At the r2SCAN+rVV10 level, Ga2AlN2P (P3m1) (P = 20 GPa) shows an electronic density of states near the Fermi level (within about 0.2 eV) of 0.093 states/eV per atom. According to HSE06, TiWCSi (R3m) (biaxially strained by +1.2% in the (0001) plane) has an electronic density of states near the Fermi level (within about 0.2 eV) of 0.510 states/eV per atom and a mean carrier speed at the Fermi energy of 4.525 10⁵ m/s. At the r2SCAN level, Fe3Ir (P4/mmm) (biaxially strained by +3.6% in the (001) plane) shows an electronic density of states near the Fermi level (within about 0.2 eV) of 0.472 states/eV per atom, a mean carrier speed at the Fermi energy of 4.227 10⁵ m/s, a spin polarization near the Fermi level of -36.61 % and a largest local spin magnetic moment μ_spin of 3.188 μB. At the r2SCAN level, Pd2Co3Pt2Ni (I-4m2) (biaxially strained by -1.5% in the (100) plane) (remark: doubtful: the cells may differ in a second way, such as a distortion that only some of them made, so their differences needn't come from the stated change) shows an electronic density of states near the Fermi level (within about 0.2 eV) of 0.769 states/eV per atom. According to TPSS, VRe7 (P4/mmm) (keeping the VW7 lattice) has an electronic density of states near the Fermi level (within about 0.2 eV) of 0.978 states/eV per atom. At the r2SCAN level, Nb3B2 (P4/mbm) shows an electronic density of states near the Fermi level (within about 0.2 eV) of 0.268 states/eV per atom. At the PBEsol level, face-centered cubic Ir (+4.5% shear, axes [110] and [001]) shows an electronic density of states near the Fermi level (within about 0.2 eV) of 0.912 states/eV per atom, a mean carrier speed at the Fermi energy of 7.838 10⁵ m/s, a strain-induced change in total energy of 25.91 meV atom⁻¹ and a shearing stress of 13.17 GPa. According to optB86b-vdW, Ta2RuC (P63/mmc) (at 15 GPa) has an electronic density of states near the Fermi level (within about 0.2 eV) of 0.536 states/eV per atom. At the HSE06 level, Ca3In2Ge4 (C2/m) shows an electronic density of states near the Fermi level (within about 0.2 eV) of 0.097 states/eV per atom. At the LDA (VWN) level, TiTaFeCo (F-43m) (biaxially strained by -3% in the (001) plane) shows an electronic density of states near the Fermi level (within about 0.2 eV) of 1.278 states/eV per atom, a mean carrier speed at the Fermi energy of 2.712 10⁵ m/s and a largest local spin magnetic moment μ_spin of 0.000 μB. At the PBEsol level, Ta4FeCu3 (Pmmm) shows an electronic density of states near the Fermi level (within about 0.2 eV) of 0.696 states/eV per atom, a spin polarization near the Fermi level of 29.46 % and a largest local spin magnetic moment μ_spin of 1.090 μB. At the r2SCAN+rVV10 level, TiMn2Te6 (C2/m) (+3% shear, axes [010] and [001]) shows an electronic density of states near the Fermi level (within about 0.2 eV) of 0.499 states/eV per atom, a spin polarization near the Fermi level of 43.77 % and a largest local spin magnetic moment μ_spin of 3.399 μB. According to LDA (VWN), CrSeS (P3m1) has an electronic density of states near the Fermi level (within about 0.2 eV) of 0.642 states/eV per atom, a mean carrier speed at the Fermi energy of 2.926 10⁵ m/s, a spin polarization near the Fermi level of 78.98 % and a largest local spin magnetic moment μ_spin of 2.223 μB. According to r2SCAN+SOC, Nb4W (I4/m) has an electronic density of states near the Fermi level (within about 0.2 eV) of 1.142 states/eV per atom. According to HSE06+D3(BJ), Zr3S2Se2Te2 (P3m1) has an electronic density of states near the Fermi level (within about 0.2 eV) of 0.199 states/eV per atom. At the LDA level, VAu3 (Pm-3m) (keeping the VPt3 lattice) shows an electronic density of states near the Fermi level (within about 0.2 eV) of 0.973 states/eV per atom, a mean carrier speed at the Fermi energy of 2.395 10⁵ m/s, a spin polarization near the Fermi level of 22.54 %, an elastic stiffness constant C12 of 332.8 GPa, an elastic stiffness constant C44 of 65.94 GPa and a largest local spin magnetic moment μ_spin of 2.329 μB. At the LDA level, LaPtIn4Ga2 (P4/mmm) shows an electronic density of states near the Fermi level (within about 0.2 eV) of 0.312 states/eV per atom. At the GW (G0W0 from PBEsol) level, TiRh (P4/mmm) shows an electronic density of states near the Fermi level (within about 0.2 eV) of 1.058 states/eV per atom and a mean carrier speed at the Fermi energy of 3.734 10⁵ m/s. According to r2SCAN, TiNi3 (P63/mmc) has an electronic density of states near the Fermi level (within about 0.2 eV) of 0.303 states/eV per atom. According to LDA, Mn6O (P-31m) (uniaxial strain ∥ [11-20]: -2.25%, transverse dimensions constant) has an electronic density of states near the Fermi level (within about 0.2 eV) of 1.122 states/eV per atom. At the r2SCAN+D3(BJ) level, Hf5C4O (R-3m) shows an electronic density of states near the Fermi level (within about 0.2 eV) of 0.263 states/eV per atom. According to PBEsol, rock-salt YS (Fm-3m) has an electronic density of states near the Fermi level (within about 0.2 eV) of 0.440 states/eV per atom and a mean carrier speed at the Fermi energy of 8.951 10⁵ m/s. According to r2SCAN-L, MoCo3Pt4 (I4/mmm) has an electronic density of states near the Fermi level (within about 0.2 eV) of 0.941 states/eV per atom, a spin polarization near the Fermi level of -28.80 % and a largest local spin magnetic moment μ_spin of 2.045 μB. At the r2SCAN level, Mn2Co3Al (Cmmm) shows an electronic density of states near the Fermi level (within about 0.2 eV) of 0.440 states/eV per atom, a spin polarization near the Fermi level of 57.26 % and a largest local spin magnetic moment μ_spin of 3.033 μB. At the r2SCAN+rVV10 level, Ir8Ni (I4/mmm) (uniaxial strain ∥ [100]: +1.5%) shows an electronic density of states near the Fermi level (within about 0.2 eV) of 1.056 states/eV per atom. According to r2SCAN, FeN (F-43m) (keeping the ZnN lattice) has an electronic density of states near the Fermi level (within about 0.2 eV) of 0.777 states/eV per atom, a mean carrier speed at the Fermi energy of 3.874 10⁵ m/s, a spin polarization near the Fermi level of -0.61 % and a largest local spin magnetic moment μ_spin of 3.533 μB. At the PBEsol level, Ti2Ni4ZnAl (P-3m1) (keeping the Hf2Ni4ZnAl lattice) shows an electronic density of states near the Fermi level (within about 0.2 eV) of 0.833 states/eV per atom, a G_Hill of 39.40 GPa, a Young's modulus E in the Hill approximation of 106.2 GPa, an elastic stiffness constant C11 of 185.8 GPa, an elastic stiffness constant C12 of 101.8 GPa and an elastic stiffness constant C13 of 74.41 GPa. According to PBEsol, W4AuGeC2 (P-6m2) has an electronic density of states near the Fermi level (within about 0.2 eV) of 0.550 states/eV per atom, a G_Hill of 88.36 GPa, a Young's modulus E in the Hill approximation of 237.9 GPa, an elastic stiffness constant C11 of 365.3 GPa, an elastic stiffness constant C12 of 162.8 GPa and an elastic stiffness constant C13 of 227.6 GPa. At the HSE06 level, MnPt2Al (Cmmm) ((010) plane strained biaxially by +3%, remaining dimensions unchanged) (remark: not the ground state) shows an electronic density of states near the Fermi level (within about 0.2 eV) of 0.218 states/eV per atom, a spin polarization near the Fermi level of 8.28 % and a largest local spin magnetic moment μ_spin of 4.390 μB. At the LDA level, PbPt2S3Se3 (Cm) shows an electronic density of states near the Fermi level (within about 0.2 eV) of 0.112 states/eV per atom. At the LAK level, MoTlF6 (Fm-3m) shows an electronic density of states near the Fermi level (within about 0.2 eV) of 1.038 states/eV per atom, a spin polarization near the Fermi level of 100 % and a largest local spin magnetic moment μ_spin of 0.907 μB. According to LDA, Fe3Ni5 (P4/mmm) (P = 3 GPa) has an electronic density of states near the Fermi level (within about 0.2 eV) of 0.831 states/eV per atom, a spin polarization near the Fermi level of -46.09 % and a largest local spin magnetic moment μ_spin of 2.512 μB.